orthorhombic Lu3Cr2Si3 (Cmcm, No. 63) / r²SCAN / bulk modulus: 96 GPa
monoclinic Ca2Y2O5 (C2/m, No. 12) / r²SCAN / volume: 14.4 Å³/atom
hexagonal HgNi3O4 (P63/mmc, No. 194) / r2SCAN+U / formation energy: -1.02 eV/atom
triclinic MoSn3As6 (P-1, No. 2) / r2SCAN+rVV10 / formation energy: -0.06 eV/atom